Relaxed structures from a DFT study of these cases:
- bulk wurtzite Al0.86B0.14N; ordered alloy with zigzag chains of the rarer cation, stress-free
- bulk fcc Ir; stress-free
- a shorted capacitor of wurtzite Al0.86B0.14N (0001) between Ir(111) electrodes; 8 cation planes thick, ordered alloy with zigzag chains of the rarer cation, fcc Ir strained to fit the film, abrupt single-domain model

They can include metastable forms, forms that only their symmetry keeps from distorting, and reference structures, such as a clean host or a free molecule. Many lattices were held, and may come from another functional. Learned potentials proposed many of the starting structures, and made any amorphous part.

A periodic stack of film and electrode (48 Al, 8 B, 45 Ir and 56 N atoms), relaxed in r2SCAN+rVV10 with its third lattice vector free:
157
Lattice="8.0151 0 0 -4.021 6.9563 0 4.0761 2.4043 31.0866" pbc="T T T"
B 0.169 0.156 0.041
Al 1.812 5.231 -0.003
Al -1.156 6.069 0.008
N 0.3 0.185 1.701
N 5.331 1.142 1.791
N 4.599 4.102 1.777
N 2.32 1.909 1.854
N -0.452 3.165 1.869
N 1.807 5.156 1.886
N -1.224 6.238 1.914
Al 4.083 2.403 2.349
B 1.75 0.45 2.361
Al 7.083 1.444 2.372
Al 1.293 3.431 2.395
Al -1.677 4.464 2.383
Al 3.572 5.536 2.374
Al 0.593 6.479 2.392
N 1.613 0.438 4.055
N 4.105 2.445 4.24
N 7.135 1.322 4.284
N 1.315 3.481 4.273
N -1.637 4.409 4.262
N 3.605 5.662 4.285
N 0.596 6.467 4.27
Al 5.322 1.133 4.806
Al 2.349 2.032 4.774
Al -0.428 3.097 4.793
Al 4.633 4.151 4.807
Al 1.839 5.189 4.793
Al -1.175 6.143 4.764
B 4.166 7.123 4.751
N 4.306 7.153 6.461
N 5.324 1.136 6.679
N 2.326 1.914 6.687
N -0.466 3.167 6.67
N 4.607 4.101 6.679
N 1.82 5.147 6.676
N -1.225 6.259 6.682
Al 7.093 1.442 7.189
Al 4.08 2.401 7.216
Al 1.287 3.43 7.199
Al 6.35 4.487 7.203
Al 3.579 5.555 7.19
Al 0.592 6.462 7.202
B -2.267 7.417 7.154
N -2.408 7.392 8.872
N 7.14 1.327 9.105
N 4.099 2.443 9.091
N 1.311 3.482 9.076
N 6.388 4.421 9.077
N 3.599 5.67 9.107
N 0.592 6.456 9.079
Al 5.317 1.123 9.623
Al 2.341 2.037 9.601
Al 7.589 3.107 9.615
Al 4.642 4.152 9.621
Al 1.831 5.184 9.615
Al -1.17 6.145 9.596
B 4.165 7.126 9.562
N 4.309 7.155 11.282
N 5.32 1.129 11.5
N 2.323 1.918 11.517
N 7.55 3.18 11.491
N 4.619 4.093 11.498
N 1.813 5.141 11.497
N -1.219 6.265 11.511
B 5.775 7.424 11.929
Al 7.077 1.464 11.977
Al 3.572 5.528 11.972
Al 4.087 2.398 12.072
Al 1.279 3.434 12.066
Al 6.351 4.489 12.064
Al 0.601 6.461 12.069
N 5.594 7.387 13.709
N 7.161 1.304 13.923
N 1.312 3.496 13.935
N 6.397 4.411 13.932
N 3.61 5.698 13.914
N 0.594 6.456 13.938
N 4.108 2.441 13.95
B 4.121 7.115 13.969
Al 2.339 2.06 14.484
Al 7.601 3.106 14.546
Al 4.66 4.157 14.537
Al 1.833 5.195 14.547
Al 6.854 6.128 14.494
Al 1.295 8.063 14.556
N 2.292 1.904 16.385
N 7.523 3.181 16.399
N 4.62 4.102 16.384
N 1.838 5.136 16.402
N 6.771 6.298 16.399
N 1.296 8.063 16.417
B 5.813 7.449 16.713
Al 4.073 2.395 17.035
N 4.371 7.181 17.043
Al 1.225 3.462 17.121
Al 6.345 4.514 17.117
Al 0.621 6.424 17.148
Al 6.994 1.537 17.183
Al 3.566 5.432 17.167
Ir 4.332 7.246 19.325
Ir 8.284 4.935 19.399
Ir 4.285 2.604 19.511
Ir 6.951 2.604 19.513
Ir 9.649 2.637 19.5
Ir 2.972 4.916 19.539
Ir 5.634 4.901 19.525
Ir 1.612 7.244 19.503
Ir 6.973 7.261 19.533
Ir 2.956 1.832 21.745
Ir 5.638 1.836 21.743
Ir 8.306 1.825 21.683
Ir 1.605 4.142 21.744
Ir 0.281 6.471 21.726
Ir 2.961 6.474 21.696
Ir 5.612 6.475 21.695
Ir 4.289 4.156 21.756
Ir 6.957 4.157 21.752
Ir 1.621 5.7 23.935
Ir 2.951 3.374 23.975
Ir 5.628 3.381 23.987
Ir 8.29 3.364 23.958
Ir 4.289 5.703 23.969
Ir 6.952 5.709 23.957
Ir 0.283 8.017 23.977
Ir 2.95 8.017 23.971
Ir 5.612 8.016 23.966
Ir 8.304 4.921 26.086
Ir 4.282 2.604 26.209
Ir 6.987 2.602 26.237
Ir 9.661 2.578 26.219
Ir 2.956 4.946 26.201
Ir 4.278 7.238 26.244
Ir 6.923 7.23 26.2
Ir 1.605 7.28 26.208
Ir 5.603 4.897 26.25
Ir 9.604 4.19 28.281
Ir 8.283 6.431 28.273
Ir 7.047 4.177 28.367
Ir 4.135 4.123 28.473
Ir 5.573 6.377 28.478
Ir 2.877 6.53 28.469
Ir 7.03 8.654 28.512
Ir 4.344 8.786 28.469
Ir 1.636 8.929 28.476
N 8.147 4.823 30.408
N 5.669 2.706 30.526
N 3.335 3.763 30.602
N 5.452 5.941 30.579
N 2.477 6.75 30.562
N 7.594 8.169 30.615
N 4.624 8.88 30.573
Al 9.45 3.543 30.968
Al 6.4 4.401 31.012
Al 8.677 6.591 30.951
Al 3.714 5.513 31.067
